Computed values

a free-standing (101) film of 8 cation layers cut from non-polar orthorhombic (Pbcn) ZrO2, indexed on a 5.0 × 5.6 × 5.2 Å cell, with 3 H2O taken up on each face per 41 Å² cell / LDA on r²SCAN+rVV10 geometries (remark: not checked against measurements; the Pbcn crystal isn't quite a minimum; sensitive to the arrangement of H) / absolute value of the vacuum-level discontinuity across the film: 0.00 eV
unsupported 6-cation-layer (100) slab cleaved from ferroelectric o-HfO2 (Pca21), P ∥ c, 2 NH3(ads) per face, 25 Å² cell / HSE06 on r²SCAN+rVV10 geometries (remark: not checked against measurements; it may have no barrier to the lower form; sensitive to the arrangement of H; only metastable) / absolute value of the vacuum-level discontinuity across the film: 0.00 eV / ionization energy shift with respect to the bare film (referenced to the bulk band edge, average of both faces): -3.39 eV
a free-standing (112) film of 8 cation layers cut from tetragonal (P42/nmc) Hf0.5Zr0.5O2, indexed on a 3.6 × 3.6 × 5.2 Å cell, Hf and Zr in alternate planes, with 3 HF taken up on each face per 37 Å² cell / LDA on r²SCAN+rVV10 geometries (remark: not checked against measurements; it may have no barrier to the lower form; sensitive to the arrangement of H; only metastable) / absolute value of the vacuum-level discontinuity across the film: 0.00 eV
a free-standing (10-10) film of 12 cation layers cut from α (corundum, R-3c) Al2O3, indexed on a 4.8 × 4.8 × 13.0 Å cell, with 2 NH3 taken up on each face per 62 Å² cell / PBEsol on r²SCAN+rVV10 geometries (remark: not checked against measurements; sensitive to the arrangement of H) / absolute value of the vacuum-level discontinuity across the film: 0.00 eV